DFT results

Hg6S2SeTe3 (P3m1) by PET-OMat-S (machine-learned potential) -> lowest zone-center optical phonon frequency (negative if imaginary) 12.95 cm^-1
cubic RuMoW₂ (Fm3̄m, no. 225) by vdW-DF-C09 (remark: doubtful) -> lowest zone-center optical phonon frequency (negative if imaginary) 48.22 cm^-1
orthorhombic LiScBaSSe₂ (Cmcm, no. 63), +2% biaxial (100) strain at constant perpendicular cell length by r2SCAN -> lowest zone-center optical phonon frequency (negative if imaginary) 59.53 cm^-1, direction-averaged optical dielectric constant 6.103, directionally averaged long-wavelength refractive index 2.470
L12 TiIr3 (Pm-3m), at 2 GPa by HSE06 -> lowest zone-center optical phonon frequency (negative if imaginary) 137.4 cm^-1